Simulation summary

Calculations on MgS₅ (P4₂, #77) with DFT-HSE06 yield a calculated least direct gap of 3.20 eV, a density of 1.16 g/cm³ and an energy above competing phases of 152 meV/atom.